{"compound": "NaCrP2S6", "space_group": "Fdd2", "method": "r2SCAN", "mass per unit volume [g/cm³]": 2.32, "cohesive energy E_c [eV per atom]": 3.64}
{"compound": "PtTiSF6", "space_group": "I-42d", "method": "r2SCAN+U+rVV10", "volume [Å3/atom]": 15}
{"compound": "Mn6Fe17O32", "space_group": "C2/m", "method": "r2SCAN+U", "volume [Å3/atom]": 11}
{"compound": "BaAcMgNbO6", "space_group": "F-43m", "method": "r2SCAN", "net magnetic moment μ [μB per atom]": 0.0}
{"compound": "Tl4Sb4TeS7", "space_group": "R3m", "method": "vdW-DF-cx", "ΔE_f [eV per atom]": -0.3}
{"compound": "Ti3CrC", "space_group": "P21/m", "method": "r2SCAN", "largest local moment [Bohr magnetons]": 2.58, "μ_0M [T]": 0.00, "magnitude of the spin polarization at the Fermi level [%]": 0.00}
{"compound": "Co2Al", "space_group": "Pnma", "method": "r2SCAN", "incompressibility [GPa]": 154}
{"compound": "BaMoO3", "space_group": "P4/mmm", "method": "r2SCAN+U", "shear modulus G [GPa]": 98, "Young's modulus [GPa]": 248, "measured": "BaMoO3 (cubic perovskite, Pm-3m): shear modulus = 94 GPa"}
{"compound": "Rb2CuPd2S4", "space_group": "C2/m", "method": "HSE06", "calculated electronic band gap [eV]": 1.6}
{"compound": "C15b Laves phase MgCu4Sn(211)", "method": "r2SCAN", "surface energy σ [J/m^2]": 1.4}
{"compound": "Mn3CTe", "space_group": "P-4m2", "method": "r2SCAN", "ΔE_f [eV per atom]": -0.1}
{"compound": "MgZrSe3", "space_group": "P21/m", "method": "r2SCAN+rVV10", "net magnetic moment μ [μB per atom]": 0.0}
{"compound": "Ca2CuNiN2", "space_group": "P42/mnm", "method": "PBEsol", "volume [Å3/atom]": 15}
{"compound": "SrAg2Se2(103)", "space_group": "I41/amd", "method": "r2SCAN", "surface energy σ [J/m^2]": 0.4}
{"compound": "SnGeTe2(010)", "space_group": "Pm", "method": "r2SCAN+rVV10", "surface energy σ [J/m^2]": 0.4}
{"compound": "Sr2ScO3", "space_group": "Immm", "method": "r2SCAN", "mass per unit volume [g/cm³]": 4.63, "E_compound − E_competing phases [meV/atom]": 85, "cohesive energy E_c [eV per atom]": 5.72, "density of states at the Fermi level [per eV per atom]": 0.09}
{"compound": "SrP2O6", "space_group": "P21", "method": "r2SCAN+rVV10", "calculated electronic band gap [eV]": 6.5, "measured": "SrP2O6 (amorphous): optical gap = 6.8 eV (metaphosphate glass, thin sample, edge at 180 nm, VUV transmission edge)"}
{"compound": "FeCo2Ni", "space_group": "Fm-3m", "method": "r2SCAN", "net magnetic moment μ [μB per atom]": 1.8}
{"compound": "FeCoPt2", "space_group": "P4/mmm", "method": "r2SCAN", "largest local moment [Bohr magnetons]": 3.28, "μ_0M [T]": 1.28, "magnitude of the spin polarization at the Fermi level [%]": 56}
{"compound": "V3MnCo4", "space_group": "Im-3m", "method": "r2SCAN+rVV10", "net magnetic moment μ [μB per atom]": 1.2}
{"compound": "ScFe2Ge", "space_group": "P63/mmc", "system": "(10-12) surface", "method": "PBEsol", "surface energy σ [J/m^2]": 1.8}
{"compound": "MgTe", "space_group": "Pm-3n", "method": "r2SCAN+rVV10", "ΔE_f [eV per atom]": -0.9, "measured": "MgTe (wurtzite (B4), P63mc): formation enthalpy = -208 kJ/mol (298 K)"}
{"compound": "Zr3Cd2B4", "space_group": "P-3m1", "method": "r2SCAN", "mass per unit volume [g/cm³]": 7.04, "E_compound − E_competing phases [meV/atom]": 20, "cohesive energy E_c [eV per atom]": 5.62, "density of states at the Fermi level [per eV per atom]": 0.22}
{"compound": "PtIrBr7", "space_group": "P-1", "method": "r2SCAN+rVV10", "mass per unit volume [g/cm³]": 6.45, "E_compound − E_competing phases [meV/atom]": 2, "cohesive energy E_c [eV per atom]": 3.02}